[r2SCAN + SOC] trigonal YScIrO6 in P-31c: anisotropy constant K = 5.01 MJ/m³, magnetic anisotropy energy (MAE) = 3.6 meV per magnetic atom
[r2SCAN + SOC] rhombohedral Bi3AsTe6 in R3m, valence-band holes (remark: The undoped crystal's own electrons and holes change the coefficient by 10 μV/K or more up to 10¹⁹ per cm³ at 300 K, up to 10²⁰ at 600 K and up to 10²⁰ at 900 K, and the second set's often at heavier doping and lower temperature too. Those values, of which some even have their sign reversed, hang on the gap, and on giving electrons and holes the same relaxation time. r2SCAN usually makes a gap too narrow. HSE06 gives these bands a gap of 0.07 eV): thermoelectric power at 900 K and a carrier density of 1e+18 cm⁻³ = -9 μV/K, thermoelectric power at 900 K and a carrier density of 1e+19 cm⁻³ = 7 μV/K, thermoelectric power at 900 K and a carrier density of 1e+20 cm⁻³ = 122 μV/K, thermoelectric power at 900 K and a carrier density of 1e+21 cm⁻³ = 103 μV/K
[r2SCAN + SOC] Ba2MnSi2O7 in P-421m: μ_orb of Mn (spins ∥ c) = 0.002 μ_B, Mn orbital moment for magnetization along the a axis = 0.001 μ_B
[r2SCAN + SOC] orthorhombic ZrFeIr in Imma: anisotropy constant K = 0.087 MJ/m³, magnetic anisotropy energy (MAE) = 0.026 meV per magnetic atom
[r2SCAN] tetragonal TaRhAu2 in I-4m2: principal EFG component V_zz at the Ta site = 4.16 ×10²¹ V/m², Ta NQCC (absolute value) = 319 MHz, max. NQR freq. (Ta) = 68.4 MHz
[r2SCAN+rVV10 and r2SCAN] tetragonal CaBiS2F in P4/nmm: electron effective mass including polaronic renormalisation = 0.24 m₀
[r2SCAN] rhombohedral Ag6SbAsS6 in R3: single-axis rms displacement u_rms (Ag, 298 K) = 0.242 Å, single-axis rms displacement u_rms (Sb, 298 K) = 0.143 Å, single-axis rms displacement u_rms (As, 298 K) = 0.140 Å, single-axis rms displacement u_rms (S, 298 K) = 0.154 Å
[r2SCAN + SOC] Y3FeCo8 in R-3m: anisotropy constant K = 2.52 MJ/m³, magnetic anisotropy energy (MAE) = 0.31 meV per magnetic atom, anisotropy field = 7.3 T, κ (magnetic hardness) = 2.06, theoretical (BH)_max = 148 kJ/m³
[r2SCAN with HSE06 band edges] monoclinic LiGaW2O8 in P2/c, Nb-on-W substitution, defect formation energy minimized over growth conditions: formation energy with the Fermi level at midgap = 0.85 eV
[r2SCAN+rVV10 with HSE06 band edges] tetragonal BaAgTeF in P4/nmm, antisite Ag on the Ba sublattice, defect formation energy minimized over growth conditions: formation energy with the Fermi level at midgap = 0.31 eV
[r2SCAN] monoclinic Ca2RuIrO6 in C2/m: Ir-site μ_spin magnitude (incl. SOC) = 0.28 μ_B
[r2SCAN+U+rVV10] triclinic CsSrMnI6 in P1: Mn-site μ_spin magnitude (incl. SOC) = 4.52 μ_B
[r2SCAN] orthorhombic La5In2Te2 in Cmce: Curie transition temperature = 173 K, magnetic transition temperature from mean-field theory (MFT) = 282 K, paramagnetic Curie temperature θ_p = 279 K, magnon bandwidth = 439 meV
[r2SCAN+rVV10] Ag2SiSe3 in Cmc21: ferroelectric switching barrier (upper bound) = 137 meV atom⁻¹, upper limit on the depth of the polar energy well = 137 meV atom⁻¹
[r2SCAN + SOC] tetragonal Co2NiZnC in P4/mmm: μ_orb of Co (spins ∥ c) = 0.050 μ_B
[r2SCAN] tetragonal SrAuF4 in I4/mcm, 197Au Mössbauer spectrum: electric quadrupole splitting at the gold nucleus = -0.26 mm/s, principal EFG component V_zz at the Au site = -2.41 ×10²¹ V/m², η_Q(Au) = 0.48
[r2SCAN] tetragonal CaAu4Cd2 in I4/mmm, 197Au Mössbauer spectrum: electric quadrupole splitting at the gold nucleus = 1.26 mm/s, principal EFG component V_zz at the Au site = 11.4 ×10²¹ V/m², η_Q(Au) = 0.49
[r2SCAN+rVV10 shifted to the HSE06 gap] Cs2AgPuCl6 in Fm-3m: constringence = 40
[r2SCAN] monoclinic La4AuO7 in C2/m: principal EFG component V_zz at the Au site = 45.6 ×10²¹ V/m², η_Q(Au) = 0.13, Au NQCC (absolute value) = 602 MHz, max. NQR freq. (Au) = 302 MHz
[r2SCAN + SOC] tetragonal MnNi12Cu3 in P4/mmm: μ_orb of Mn (spins ∥ c) = 0.013 μ_B, Mn orbital moment for magnetization along the a axis = 0.015 μ_B
[r2SCAN+rVV10 with HSE06 band edges] tetragonal ordered Ga0.5Al0.5Sb in P-4m2, Ga vacancy: trap level E_t − E_v (-/2-) = 0.34 eV, trap depth E_c − E_t (-/2-) = 0.76 eV, trap level E_t − E_v (2-/3-) = 0.66 eV, trap depth E_c − E_t (2-/3-) = 0.44 eV
[r2SCAN + SOC] NiAs-type CrTe: μ_orb of Cr (spins ∥ c) = 0.013 μ_B, μ_orb of Te (spins ∥ c) = 0.028 μ_B, Cr orbital magnetic moment (spin quantization axis along [120]) = 0.017 μ_B, Te orbital magnetic moment (spin quantization axis along [120]) = 0.026 μ_B
[r2SCAN + SOC] tetragonal NiRhIr2 in I-4m2: μ_orb of Ni (spins ∥ c) = 0.010 μ_B, μ_orb of Rh (spins ∥ c) = 0.026 μ_B, Ni orbital moment for magnetization along the a axis = 0.019 μ_B, Rh orbital moment for magnetization along the a axis = 0.027 μ_B
[r2SCAN + SOC] orthorhombic Ti5MnCo6 in Cmmm: Mn orbital moment for magnetization along the a axis = 0.013 μ_B, Mn orbital moment for magnetization along the b axis = 0.014 μ_B
[r2SCAN + SOC] L10 Ni2FeGa in I4/mmm: μ_orb of Fe (spins ∥ c) = 0.045 μ_B, μ_orb of Ga (spins ∥ c) = -0.003 μ_B, Fe orbital moment for magnetization along the a axis = 0.047 μ_B, Ga orbital moment for magnetization along the a axis = -0.001 μ_B
[HSE06 + SOC] tetragonal BaSrOTe in P4/nmm, valence-band holes: thermoelectric power at 900 K and a carrier density of 1e+18 cm⁻³ = 716 μV/K, thermoelectric power at 900 K and a carrier density of 1e+19 cm⁻³ = 517 μV/K, thermoelectric power at 900 K and a carrier density of 1e+20 cm⁻³ = 322 μV/K, thermoelectric power at 900 K and a carrier density of 1e+21 cm⁻³ = 147 μV/K
[r2SCAN] triclinic Na2AgMnBr6 in P1: Curie transition temperature = 287 K, magnetic transition temperature from mean-field theory (MFT) = 343 K, paramagnetic Curie temperature θ_p = 343 K, magnon bandwidth = 59 meV, spin-wave stiffness = 491 meV Å², A_ex = 2.9 pJ/m
[r2SCAN with HSE06 band edges] orthorhombic BaAgP3O9 in P2_12_12_1, La-on-Ba substitution, defect formation energy minimized over growth conditions (remark: further charges may be stable): defect formation energy of the +1 charge state for E_F at the valence band edge = -0.69 eV
[r2SCAN] interface between AlO1.09N0.27 and silicon (remark: a learned potential made the glass; this method failed its lab check): gate dielectric density = 2.942 g/cm3, insulator ε_∞ = 2.980
[r2SCAN+rVV10] tetragonal ZnAuTe2 in I-42d: Au NQCC (absolute value) = 28.4 MHz, max. NQR freq. (Au) = 14.2 MHz
[r2SCAN] tetragonal Li2CN2 in I4/mmm, at T = 300 K: κ_L along a in a single 100 nm grain = 17 W/(m·K), b-axis lattice thermal conductivity of a single 100 nm grain = 17 W/(m·K), κ_L ∥ c (within one 100 nm grain) = 11 W/(m·K)
[r2SCAN with HSE06 band edges] molybdenum/AlGaAs2(110) metal-semiconductor junction (remark: this method failed a lab check: a barrier's change between two contacts on one III–V crystal; this method failed a lab check: a barrier's change between two nitrides or other such compounds on Si or Ge): barrier height Φ_Bn = 0.74 eV